* CaLaScO₄ in I4mm: DFT (PBE) density ρ 4.774 g/cm³, mean nearest-neighbour distance 2.112 angstrom, unit cell dimension a 4.033 angstrom, c lattice constant 12.31 angstrom, average distance from the Sc site to its 6 nearest neighbors 2.070 angstrom
* ZrPtS₄ in P1̄: PBE+D3(BJ) density ρ 5.620 g/cm³, mean nearest-neighbour distance 2.431 angstrom, unit cell dimension a 8.352 angstrom, cell parameter along the b axis 8.378 angstrom, c lattice constant 8.915 angstrom
* WCrO₆ in P4cc: DFT (PBEsol) density ρ 5.567 g/cm³, mean nearest-neighbour distance 1.730 angstrom, unit cell dimension a 4.968 angstrom, c lattice constant 8.019 angstrom, average distance from the Cr site to its 5 nearest neighbors 1.746 angstrom
* Zn₄Se₃Te in Pmm2: DFT (PBEsol) density ρ 5.477 g/cm³, mean nearest-neighbour distance 2.466 angstrom, unit cell dimension a 4.069 angstrom, cell parameter along the b axis 8.139 angstrom, c lattice constant 5.731 angstrom, average distance from the Zn site to its 4 nearest neighbors 2.490 angstrom
* Au₃Cd in Fm3̄m: DFT (r2SCAN) density ρ 16.02 g/cm³, mean nearest-neighbour distance 2.871 angstrom, unit cell dimension a 6.631 angstrom, average distance from the Cd site to its 8 nearest neighbors 2.871 angstrom
* GeBiSbS₄ in I4̄m2: DFT (PBEsol) density ρ 5.462 g/cm³, mean nearest-neighbour distance 2.705 angstrom, unit cell dimension a 5.483 angstrom, c lattice constant 10.75 angstrom, average S-site bond length (first coordination sphere) 2.734 angstrom
* Ga₆O in R3̄m: DFT (r2SCAN) density ρ 5.032 g/cm³, mean nearest-neighbour distance 2.104 angstrom, unit cell dimension a 7.348 angstrom, c lattice constant 18.39 angstrom, average Ga-site bond length (first coordination sphere) 2.480 angstrom
* FePtCo₆ in P4/mmm: DFT (PBEsol) density ρ 11.24 g/cm³, mean nearest-neighbour distance 2.477 angstrom, unit cell dimension a 3.548 angstrom, c lattice constant 7.094 angstrom, average distance from the Co site to its 12 nearest neighbors 2.509 angstrom
* Pb3HfTi2O9 in P4mm: DFT (PBEsol) density ρ 8.893 g/cm³, mean nearest-neighbour distance 2.047 angstrom, unit cell dimension a 3.959 angstrom, c lattice constant 12.39 angstrom, average distance from the Hf site to its 5 nearest neighbors 2.013 angstrom
* Mg₂ScNbO₆ in P4/mmm: DFT (PBEsol) density ρ 3.790 g/cm³, mean nearest-neighbour distance 2.065 angstrom, unit cell dimension a 3.936 angstrom, c lattice constant 7.991 angstrom, average distance from the Mg site to its 12 nearest neighbors 2.809 angstrom
* hexagonal GST147: rev-vdW-DF2 density ρ 6.363 g/cm³, mean nearest-neighbour distance 3.032 angstrom, unit cell dimension a 4.307 angstrom, c lattice constant 23.60 angstrom, average distance from the Sb site to its 6 nearest neighbors 3.107 angstrom [measured: density = 6.503 g/cm³ (trigonal, calculated from lattice parameters), a = 4.21, c = 23.65 Å (hexagonal)]
* InAlAs₂ in Pmn2₁: DFT (PBEsol) density ρ 4.778 g/cm³, mean nearest-neighbour distance 2.496 angstrom, unit cell dimension a 4.151 angstrom, cell parameter along the b axis 7.181 angstrom, c lattice constant 6.800 angstrom, average As-site bond length (first coordination sphere) 2.511 angstrom
* HCoO₂ in Cmcm: DFT (PBEsol) density ρ 5.089 g/cm³, mean nearest-neighbour distance 1.550 angstrom, unit cell dimension a 2.836 angstrom, cell parameter along the b axis 11.32 angstrom, c lattice constant 3.739 angstrom, average distance from the Co site to its 6 nearest neighbors 1.897 angstrom [measured: HCoO2 (NaHF2 type, R-3m): density = 4.92 g/cm³ (X-ray density, X-ray powder diffraction)]
* ZrW2VSi4 in Pm: DFT (PBEsol) density ρ 8.922 g/cm³, mean nearest-neighbour distance 2.504 angstrom, unit cell dimension a 4.845 angstrom, cell parameter along the b axis 4.001 angstrom, c lattice constant 5.978 angstrom, angle β between the conventional lattice vectors a and c 92.08 degrees
* SnCdSSe in P4/mmm: rVV10 density ρ 5.726 g/cm³, mean nearest-neighbour distance 2.872 angstrom, unit cell dimension a 4.156 angstrom, c lattice constant 5.745 angstrom, average distance from the Cd site to its 3 nearest neighbors 2.894 angstrom
* CaAl₂ZrO₆ in R32: DFT (PBEsol) density ρ 4.763 g/cm³, mean nearest-neighbour distance 1.932 angstrom, unit cell dimension a 5.208 angstrom, c lattice constant 12.52 angstrom, average distance from the Ca site to its 12 nearest neighbors 2.618 angstrom
* InGa₃Sb₄ in P3m1: DFT (PBE) density ρ 5.322 g/cm³, mean nearest-neighbour distance 2.718 angstrom, unit cell dimension a 4.458 angstrom, c lattice constant 29.41 angstrom, average distance from the Sb site to its 4 nearest neighbors 2.740 angstrom
* SnCd₃Se₃Te in Pmmm: rev-vdW-DF2 density ρ 6.681 g/cm³, mean nearest-neighbour distance 2.827 angstrom, unit cell dimension a 4.183 angstrom, cell parameter along the b axis 4.219 angstrom, c lattice constant 11.56 angstrom, average distance from the Cd site to its 3 nearest neighbors 2.886 angstrom
* MoAs in I41md: DFT (r2SCAN) density ρ 8.747 g/cm³, mean nearest-neighbour distance 2.549 angstrom, unit cell dimension a 3.343 angstrom, c lattice constant 11.61 angstrom, average distance from the Mo site to its 6 nearest neighbors 2.555 angstrom
* Al₅N₂Sb₂As in C2: DFT (PBEsol) density ρ 4.350 g/cm³, mean nearest-neighbour distance 2.123 angstrom, unit cell dimension a 11.71 angstrom, cell parameter along the b axis 5.200 angstrom, c lattice constant 8.364 angstrom, angle β between the conventional lattice vectors a and c 133.8 degrees
* Sb₃O₇F in Cmmm: DFT (PBE) density ρ 6.018 g/cm³, mean nearest-neighbour distance 1.984 angstrom, unit cell dimension a 6.507 angstrom, cell parameter along the b axis 10.98 angstrom, c lattice constant 3.833 angstrom, average Sb-site bond length (first coordination sphere) 2.041 angstrom
* CrTiWN₃ in P3̄m1: DFT (PBEsol) density ρ 9.723 g/cm³, mean nearest-neighbour distance 2.071 angstrom, unit cell dimension a 2.909 angstrom, c lattice constant 15.18 angstrom, average distance from the W site to its 6 nearest neighbors 2.173 angstrom
* Pt₄S₃Se₃Te₂ in P3m1: PBE+D3(BJ) density ρ 9.341 g/cm³, mean nearest-neighbour distance 2.547 angstrom, unit cell dimension a 3.584 angstrom, c lattice constant 21.87 angstrom, average distance from the Pt site to its 6 nearest neighbors 2.562 angstrom
* Hf₂W₅N₇ in C2/m: DFT (PBE) density ρ 13.83 g/cm³, mean nearest-neighbour distance 2.114 angstrom, unit cell dimension a 10.88 angstrom, cell parameter along the b axis 2.944 angstrom, c lattice constant 11.08 angstrom, angle β between the conventional lattice vectors a and c 111.7 degrees
* SnAl₄ in I4/mmm: DFT (PBE) density ρ 3.944 g/cm³, mean nearest-neighbour distance 2.882 angstrom, unit cell dimension a 2.978 angstrom, c lattice constant 21.52 angstrom, average distance from the Sn site to its 12 nearest neighbors 3.159 angstrom
* BaPbZr2O6 in P4/mmm: DFT-LDA density ρ 7.301 g/cm³, mean nearest-neighbour distance 2.235 angstrom, unit cell dimension a 4.139 angstrom, c lattice constant 8.271 angstrom, average distance from the Zr site to its 6 nearest neighbors 2.069 angstrom
* Na₂CuBr₃ in P3̄m1: DFT (PBEsol) density ρ 4.197 g/cm³, mean nearest-neighbour distance 2.806 angstrom, unit cell dimension a 4.013 angstrom, c lattice constant 9.909 angstrom, average distance from the Na site to its 6 nearest neighbors 2.928 angstrom
* Ge₃Si in P3m1: DFT (r2SCAN) density ρ 4.635 g/cm³, mean nearest-neighbour distance 2.419 angstrom, unit cell dimension a 3.949 angstrom, c lattice constant 6.526 angstrom, average distance from the Si site to its 4 nearest neighbors 2.413 angstrom
* Fe₇Co₄Mn₃ in P4/mmm: DFT (PBE) density ρ 8.226 g/cm³, mean nearest-neighbour distance 2.446 angstrom, unit cell dimension a 2.833 angstrom, c lattice constant 19.91 angstrom, average distance from the Mn site to its 12 nearest neighbors 2.573 angstrom
* Cs₂PdF₄ in I4/mmm: DFT (PBEsol) density ρ 5.367 g/cm³, mean nearest-neighbour distance 2.374 angstrom, unit cell dimension a 4.426 angstrom, c lattice constant 14.16 angstrom, average distance from the Pd site to its 6 nearest neighbors 2.164 angstrom
* SnGeSb₄Te₈ in Cm: DFT (PBEsol) density ρ 6.270 g/cm³, mean nearest-neighbour distance 2.873 angstrom, unit cell dimension a 13.55 angstrom, cell parameter along the b axis 6.054 angstrom, c lattice constant 12.15 angstrom, angle β between the conventional lattice vectors a and c 115.5 degrees
* C15 TiCo₂ in Fd3̄m: DFT (PBE) density ρ 7.446 g/cm³, mean nearest-neighbour distance 2.491 angstrom, unit cell dimension a 6.662 angstrom, average distance from the Ti site to its 16 nearest neighbors 2.793 angstrom [measured: a = 6.692 Å (MgCu2 type (C15))]